Calculated properties

[SOGGA] Na5PS in P4/mmm: elastic stiffness coefficient c33 = 43.34 GPa, elastic stiffness coefficient c44 = 26.05 GPa, Voigt-Reuss-Hill Poisson ratio ν_VRH = 0.224, isotropic aggregate VP = 5.326 km/s, polycrystalline shear wave velocity = 3.176 km/s, elastic-constant Debye temperature TD = 375.4 K
[SevenNet-0+D3(BJ) (machine-learned potential)] BeS in P-3m1, -1% biaxial strain in the (0001) plane: lowest ω_opt(Γ) (< 0 if imaginary) = 166.5 cm⁻¹
[DFT-r2SCAN] InPd3Pt4 in I4/mmm: mean density of states in a window of roughly ±0.2 eV centred on EF = 1.190 states/eV per atom
[DFT-HSE06] In2CdSiAs4 in I-42m: volume per atom = 26.2 Å^3/atom
[SCAN+rVV10] Al2ZnSc3 in P4/mmm, -3% biaxial strain in the (110) plane: mean density of states in a window of roughly ±0.2 eV centred on EF = 0.510 states/eV per atom, strain energy = 26.71 meV/atom, average in-plane stress (σxx + σyy)/2 (tensile > 0) = -7.033 GPa
[DFT-r2SCAN] Zn2AuSrGe in I4mm: volume per atom = 20.5 Å^3/atom
[r2SCAN+D4] AuPS2 in Cm, +2.4% uniaxial strain along [001]: computed minimum direct energy gap = 0.896 eV
[MACE-MPA-0 (machine-learned potential)] KAg2SbSe4 in I-42m, -0.5% biaxial strain in the (100) plane: volume per atom = 30.8 Å^3/atom